According to PET-OMAD-S (machine-learned potential), CuIn3La3Pd2 [P-62m, no. 189] has a C44 of 49.48 GPa, a Poisson's ratio from the Hill-averaged bulk and shear moduli of 0.320, a polycrystalline longitudinal sound velocity of 3.817 km s⁻¹, a transverse wave speed cT in a polycrystalline solid of 1.962 km s⁻¹ and a Debye temperature from elastic constants of 230.2 K.
According to PET-OMAD-S (machine-learned potential), Ir5Mo4V [P4/mmm, no. 123] has a C44 of 187.9 GPa, a Poisson's ratio from the Hill-averaged bulk and shear moduli of 0.277, a polycrystalline longitudinal sound velocity of 5.624 km s⁻¹, a transverse wave speed cT in a polycrystalline solid of 3.124 km s⁻¹ and a Debye temperature from elastic constants of 426.6 K.
According to PET-MAD-S 1.6 (machine-learned potential), N2WZr [P-6, no. 174] has a C44 of 169.2 GPa, a Γ-point frequency of the computational cell's topmost phonon branch of 704.9 cm-1, a Poisson's ratio from the Hill-averaged bulk and shear moduli of 0.274, a polycrystalline longitudinal sound velocity of 6.722 km s⁻¹, a transverse wave speed cT in a polycrystalline solid of 3.749 km s⁻¹ and a Debye temperature from elastic constants of 546.3 K.
According to MEAM (force field), CoPd2 [I4/mmm, no. 139] has a C44 of 119.2 GPa, a Poisson's ratio from the Hill-averaged bulk and shear moduli of 0.336, a polycrystalline longitudinal sound velocity of 5.846 km s⁻¹, a transverse wave speed cT in a polycrystalline solid of 2.908 km s⁻¹ and a Debye temperature from elastic constants of 408.1 K.